Computed values

Formula & Space group & Theory & Permittivity at 633 nm (ε1) & Permittivity at 633 nm (ε2) \\
\hline
orthorhombic Pd5Zn3 & Pbam, No. 55 & DFT (r2SCAN) & -8.7 & 18 \\
monoclinic HfMo2Nb6 & C2/m, No. 12 & DFT (r2SCAN) & -3.1 & 23 \\